[DFT (r2SCAN)] B₆V₂W (No. 191): colour CIELAB (L*) = 82, colour CIELAB (a*) = 4, colour CIELAB (b*) = 8, colour CIELAB (C*) = 9
[DFT (r2SCAN)] CuNi₂Sn (No. 225): colour CIELAB (L*) = 72, colour CIELAB (a*) = 1, colour CIELAB (b*) = 11, colour CIELAB (C*) = 11
[DFT (r2SCAN)] MoTa₂W (No. 225): colour CIELAB (L*) = 76, colour CIELAB (a*) = 3, colour CIELAB (b*) = 0.00, colour CIELAB (C*) = 3
[DFT (r2SCAN)] Ga₂Sn₄Sr (No. 65): colour CIELAB (L*) = 87, colour CIELAB (a*) = 0.00, colour CIELAB (b*) = 1, colour CIELAB (C*) = 1
[DFT (r2SCAN)] CaIr₂Zn₄ (No. 139): colour CIELAB (L*) = 75, colour CIELAB (a*) = 3, colour CIELAB (b*) = 12, colour CIELAB (C*) = 13
[DFT (r2SCAN)] CaPdSn₄ (No. 65): colour CIELAB (L*) = 86, colour CIELAB (a*) = -2, colour CIELAB (b*) = 7, colour CIELAB (C*) = 7
[DFT (r2SCAN)] Ag₈Ca₃Sr (No. 160): colour CIELAB (L*) = 91, colour CIELAB (a*) = -2, colour CIELAB (b*) = 13, colour CIELAB (C*) = 13
[DFT (r2SCAN)] CrVW₂ (No. 123): colour CIELAB (L*) = 80, colour CIELAB (a*) = -1, colour CIELAB (b*) = 0.00, colour CIELAB (C*) = 1
[DFT (r2SCAN)] GaIn₂Pt₉ (No. 123): colour CIELAB (L*) = 85, colour CIELAB (a*) = -5, colour CIELAB (b*) = 3, colour CIELAB (C*) = 6
[DFT (r2SCAN)] GaIn₄RhY (No. 123): colour CIELAB (L*) = 82, colour CIELAB (a*) = -1, colour CIELAB (b*) = 1, colour CIELAB (C*) = 1
[DFT (r2SCAN)] AlCo₆Ge (No. 123): colour CIELAB (L*) = 77, colour CIELAB (a*) = 3, colour CIELAB (b*) = -3, colour CIELAB (C*) = 4
[DFT (r2SCAN)] Au₃La₂Sr (No. 123): colour CIELAB (L*) = 83, colour CIELAB (a*) = -9, colour CIELAB (b*) = 27, colour CIELAB (C*) = 29
[DFT (r2SCAN)] Hf2CoAl8 (P4/mmm): colour CIELAB (L*) = 76, colour CIELAB (a*) = 3, colour CIELAB (b*) = 0.00, colour CIELAB (C*) = 3
[DFT (r2SCAN)] Ge₂IrMg₄Ru (No. 187): colour CIELAB (L*) = 76, colour CIELAB (a*) = -2, colour CIELAB (b*) = 4, colour CIELAB (C*) = 4
[DFT (r2SCAN)] AlNi₇ (No. 225): colour CIELAB (L*) = 83, colour CIELAB (a*) = 3, colour CIELAB (b*) = 0.00, colour CIELAB (C*) = 3
[DFT (r2SCAN)] Co₄MgZn₈ (No. 139): colour CIELAB (L*) = 77, colour CIELAB (a*) = 2, colour CIELAB (b*) = 0.00, colour CIELAB (C*) = 2
[DFT (r2SCAN)] Pd₅Pu (No. 65): colour CIELAB (L*) = 77, colour CIELAB (a*) = 2, colour CIELAB (b*) = 0.00, colour CIELAB (C*) = 2
[DFT (r2SCAN)] BaSrCa2Cu (P4/mmm): colour CIELAB (L*) = 78, colour CIELAB (a*) = 0.00, colour CIELAB (b*) = 0.00, colour CIELAB (C*) = 0.00
[DFT (r2SCAN)] BaPd2Al (Pmmn): colour CIELAB (L*) = 79, colour CIELAB (a*) = 4, colour CIELAB (b*) = 12, colour CIELAB (C*) = 12
[DFT (r2SCAN)] Ti2NbMo (F-43m): colour CIELAB (L*) = 79, colour CIELAB (a*) = 1, colour CIELAB (b*) = 4, colour CIELAB (C*) = 4
[DFT (r2SCAN)] ClF₅Na (No. 63): colour CIELAB (L*) = 65, colour CIELAB (a*) = -4, colour CIELAB (b*) = 20, colour CIELAB (C*) = 21
[DFT (r2SCAN)] V (No. 227): colour CIELAB (L*) = 86, colour CIELAB (a*) = -2, colour CIELAB (b*) = 12, colour CIELAB (C*) = 12
[r2SCAN+rVV10] CaCoP (P4/nmm): colour CIELAB (L*) = 75, colour CIELAB (a*) = -4, colour CIELAB (b*) = 8, colour CIELAB (C*) = 9
[DFT (r2SCAN)] Sc3Ru3Ge2B (P-62m): colour CIELAB (L*) = 76, colour CIELAB (a*) = 4, colour CIELAB (b*) = 3, colour CIELAB (C*) = 5
[DFT (r2SCAN)] Au₆Ca₂Ge₃ (No. 189): colour CIELAB (L*) = 81, colour CIELAB (a*) = -2, colour CIELAB (b*) = 9, colour CIELAB (C*) = 9
[DFT (r2SCAN)] Bi₂Ca₂Pd₃ (No. 12): colour CIELAB (L*) = 74, colour CIELAB (a*) = 3, colour CIELAB (b*) = 1, colour CIELAB (C*) = 3
[DFT (r2SCAN)] Pt₁₂Sb₃Zn (No. 123): colour CIELAB (L*) = 82, colour CIELAB (a*) = -3, colour CIELAB (b*) = -1, colour CIELAB (C*) = 3
[DFT (r2SCAN)] YSc4Ag5 (P4/mmm): colour CIELAB (L*) = 68, colour CIELAB (a*) = 7, colour CIELAB (b*) = 2, colour CIELAB (C*) = 7
[DFT (r2SCAN)] Ag₇Cu₂ (No. 139): colour CIELAB (L*) = 95, colour CIELAB (a*) = -1, colour CIELAB (b*) = 12, colour CIELAB (C*) = 12
[DFT (r2SCAN)] AuCuSi₂Y (No. 119): colour CIELAB (L*) = 74, colour CIELAB (a*) = 5, colour CIELAB (b*) = -1, colour CIELAB (C*) = 5
[DFT (r2SCAN)] RhIr5 (P4/mmm): colour CIELAB (L*) = 90, colour CIELAB (a*) = 0.00, colour CIELAB (b*) = -1, colour CIELAB (C*) = 1
[DFT (r2SCAN)] Pd₂Pt₃Zn (No. 70): colour CIELAB (L*) = 86, colour CIELAB (a*) = 1, colour CIELAB (b*) = 4, colour CIELAB (C*) = 4